Calculated properties

monoclinic ordered Mg$_{0.8}$Hg$_{0.2}$S in C2/m, monoclinic by r²SCAN+rVV10 -> binding energy of the indirect exciton with lattice screening 0.0590 eV, ground-state exciton binding energy including lattice screening 0.0590 eV, ground-state exciton radius with lattice screening 9.5 Å, phonon energy at which the cumulative ionic screening reaches 90% of its total 51 meV, relative lowering of the binding energy E$_{b}$ of the lowest-lying exciton, direct or indirect, by lattice polarization 64 %
B1 strontium telluride by r²SCAN+rVV10 -> binding energy of the indirect exciton with lattice screening 0.0460 eV, ground-state exciton binding energy including lattice screening 0.0460 eV, ground-state exciton radius with lattice screening 16.9 Å, relative lowering of the binding energy E$_{b}$ of the lowest-lying exciton, direct or indirect, by lattice polarization 47 %, phonon energy at which the cumulative ionic screening reaches 90% of its total 21 meV